{"formula": "α-cristobalite SiO2(101) slab terminated by 4.9 single Si–OH groups per nm² of surface", "case": "etch step (*NH)2(*O)SiF + HCl(g) → (*NH)2SiClF + *OH (HCl breaking the Si-O back bond; NH in place of two of the site's O neighbours), 1.63 nm² slab model", "xc": "HSE06-D3(BJ)//r²SCAN+rVV10 with a CCSD(T) cluster correction", "remark": "r2SCAN+rVV10 missed its lab check on barriers", "forward barrier from the adsorbed state [eV]": 2.18, "barrier height relative to the separated reactants [eV]": 1.70, "backward barrier [eV]": 1.17}
{"formula": "(2×1)-reconstructed Si(100) surface with each dimer atom capped by a single H", "case": "etch step (*Si)2(*SiH)SnF + HF(g) + H2O(g) → (*Si)2SnF2 + *SiH2 + H2O(g) (HF breaking the Sn-Si dimer bond, with H2O as the proton's relay; Sn in place of the reacting Si atom), 1.18 nm² slab model", "xc": "HSE06-D3(BJ)//r²SCAN+rVV10", "remark": "r2SCAN+rVV10 missed its lab check on barriers", "forward barrier from the adsorbed state [eV]": 1.46, "barrier height relative to the separated reactants [eV]": 0.47, "reverse activation barrier with respect to the adsorbed final state [eV]": 1.20}